DFT results

Compound; Case; Theory; Remark; Result
a-Si₂N₂O (NH₂: 1.7 nm⁻², OH: 3.4 nm⁻², NH: 3.4 nm⁻²); bis(ethylbenzene)molybdenum adsorbed, simulation cell cross-section 1.18 nm²; optB88-vdW//r2SCAN+rVV10; "not checked against measurements; one patch of a glass that a learned potential made; the slab has a lower form"; molecular adsorption energy (negative if bound) -1.13 eV
bare Cu(111); "reaction [C8H17O3P]H* + Ru(EtCp)2 → [C8H17O3P]Ru(EtCp)* + EtCpH (Ru(EtCp)2 = bis(ethylcyclopentadienyl)ruthenium) at a full inhibitor layer of octylphosphonic acid (bound by OctPO3H2 → PC8H18O3* + ½ H2; 5.4 per nm²), 1.48 nm² cell"; r2SCAN+rVV10; "not checked against measurements; from a constrained structure, not a true saddle"; "transition-state energy (relative to the separated reactants) 11.24 eV; activation barrier (from the adsorbed state) 11.73 eV"
pristine NiSi(010) in the Pnma setting, where b is the smallest lattice parameter; "reaction Ru(dmbd)(CO)3 → C9H9O3Ru* + H* (by C-H scission; Ru(dmbd)(CO)3 = tricarbonyl(2,3-dimethylbutadiene)ruthenium), 10 Pa gas pressure, 1.13 nm² cell"; transition-state theory on r2SCAN+rVV10; "this method missed its lab check on sticking probabilities; a lower path may exist; a lower, reacted state exists; includes a rearrangement of the surface; the slab has a lower form"; "Arrhenius activation energy of the reaction from the adsorbed state (250 °C) 1.21 eV; log10 of the prefactor of the reaction from the adsorbed state in s⁻¹ (250 °C) 14.5; log10 of the rate constant of the reaction from the adsorbed state in s⁻¹ (250 °C) 2.8"
0.50 ML O/Mo(110) in the (2×1) phase (3-fold hollow sites); "reaction MoO2Cl2 → MoOCl2* + O* at a full inhibitor layer of aniline (bound by aniline → C6H6N* + ½ H2; 3.9 per nm²), 10 Pa gas pressure, 1.82 nm² cell"; transition-state theory on r2SCAN+rVV10; "not checked against measurements; from a constrained structure, not a true saddle; the product can fall back, so it assumes a further step that takes 1 s; the top may be a constrained point on the way into the layer; with estimated vibrations"; "log10 of the net rate per site in s⁻¹, ignoring competing reactions (250 °C) -9.9; log10 of the net rate per site in s⁻¹, ignoring competing reactions (400 °C) -10.7; log10 of the net rate per site in s⁻¹, ignoring competing reactions (550 °C) -11.3"
amorphous HfO₂ surface bearing 6.7 OH groups per nm²; "reaction [C3H7O]* + Hf(NMe2)4 → NMe2* + [C3H7O]Hf(NMe2)3 (Hf(NMe2)4 = tetrakis(dimethylamido)hafnium) at a full inhibitor layer of isopropanol (bound by iPrOH + OH* → C3H7O* + H2O; 5.0 per nm²), less one molecule per cell,, simulation cell cross-section 1.19 nm²"; r2SCAN+rVV10; "an unconfirmed saddle; one patch of a glass that a learned potential made"; "reacting Hf-O distance at the transition state (shorter of two) 2.19 Å; reacting Hf-O distance at the transition state (longer of two) 2.51 Å; reacting N-Hf distance at the transition state (shorter of two) 2.15 Å; reacting N-Hf distance at the transition state (longer of two) 3.07 Å"
bare W(110); "(cyclopentadienyl)tris(dimethylamido)hafnium adsorbed on a full inhibitor layer of butyltrihydroxysilane (bound by Si(nBu)(OH)3 → SiC4H11O3* + ½ H2; 5.4 per nm²), less one molecule per cell,, 1.48 nm² cell"; transition-state theory on optB88-vdW//r2SCAN+rVV10; "not checked against measurements; the reference layer relaxed to a lower form; with estimated vibrations"; "Arrhenius activation energy of molecular desorption (250 °C) 0.86 eV; log10 of the rate constant of molecular desorption in s⁻¹ (150 °C) 8.8; log10 of the rate constant of molecular desorption in s⁻¹ (250 °C) 10.8; log10 of the rate constant of molecular desorption in s⁻¹ (350 °C) 12.1"
model native oxide of Cu: Cu₂O(100), bridging OH coverage 5.6 per nm²; reaction O-H* + MoO2(acac)2 → O-MoO2(acac)* + Hacac (MoO2(acac)2 = bis(acetylacetonato)dioxomolybdenum), 10 Pa gas pressure, 1.43 nm² cell; transition-state theory on rev-vdW-DF2//r2SCAN+rVV10; "this method missed its lab check on sticking probabilities; a lower path may exist; a structure isn't fully relaxed; crowded by its periodic images; the saddle covers only part of the step"; "log10 of the net rate per site in s⁻¹, ignoring competing reactions (150 °C) 2.1; log10 of the net rate per site in s⁻¹, ignoring competing reactions (250 °C) 0.9; log10 of the net rate per site in s⁻¹, ignoring competing reactions (350 °C) 0.2; log10 of the net rate per site in s⁻¹, ignoring competing reactions (450 °C) -0.4"
Pt (111), bare; "reaction [C5H4N]* + Ru(tmm)(CO)3 → [C5H4N]Ru(tmm)(CO)2* + CO (Ru(tmm)(CO)3 = tricarbonyl(trimethylenemethane)ruthenium) at a full inhibitor layer of pyridine (bound by pyridine → C5H4N* + ½ H2; 4.2 per nm²), 10 Pa gas pressure, 1.67 nm² cell"; transition-state theory on r2SCAN+rVV10; "not checked against measurements; a structure isn't fully relaxed; from a constrained structure, not a true saddle; other bonds change too; the top may be a constrained point on the way into the layer; with estimated vibrations"; "log10 of the prefactor of the reaction from the adsorbed state in s⁻¹ (250 °C) 11.8; log10 of the rate constant of the reaction from the adsorbed state in s⁻¹ (250 °C) -14.0"
β-Si₃N₄(0001) (surface groups per nm²: 6.0 Si-H, 6.0 NH); reaction Si-H* + Hf(NMe2)4 → Si-NMe2* + HfH(NMe2)3 (Hf(NMe2)4 = tetrakis(dimethylamido)hafnium), simulation cell cross-section 1.50 nm²; HSE06-D3(BJ)//r2SCAN+rVV10; not checked against measurements; "reaction energy (from the separated reactants to the adsorbed products) -0.18 eV; reaction energy (from the separated reactants to the separated products) 0.23 eV; desorption energy of the gaseous product 0.41 eV"
bare tetragonal W2N(001), of the β-Mo2N type; bis(ethylcyclopentadienyl)ruthenium adsorbed, 1.46 nm² cell; optB88-vdW//r2SCAN+rVV10; "not checked against measurements; crowded by its periodic images; its electronic state is in doubt; the adsorbed molecule has a nearly broken bond; the slab has a lower form"; molecular adsorption energy (negative if bound) -3.62 eV
Ge(100) (bare, buckled dimers, p(2×2)) vs. SiO₂ (amorphous, 4.1 OH nm⁻²); initial uptake of Ge2H6 with no inhibitor, partial pressure of the precursor: 10 Pa; transition-state theory on optB88-vdW//r2SCAN+rVV10 (no better than guessing on published processes); "r2SCAN+rVV10 missed its lab check on sticking probabilities; first steps on ideal surfaces, not a film's selectivity; one patch of a glass that a learned potential made; the slab has a lower form; this approach missed its lab check on selectivity; uptake on bare Ge is rough"; "log10 of the uptake rate on bare Ge over that on SiO2 (400 °C) 7.0; log10 of the uptake rate on bare Ge over that on SiO2 (500 °C) 5.7"
bare TiN(100); "tricarbonyl(cycloheptatriene)molybdenum adsorbed on a full inhibitor layer of trimethoxy(propyl)silane (bound by Si(nPr)(OMe)3 → SiC5H13O2* + CH3O*; 1.7 per nm²), 1.78 nm² cell"; r2SCAN+rVV10; -; "shortest distance from the molecule's O to the surface's Ti 2.15 Å; height of the precursor's Mo above the undisturbed layer's top heavy atom 0.2 Å; net Bader charge of the adsorbed molecule -1.14 e"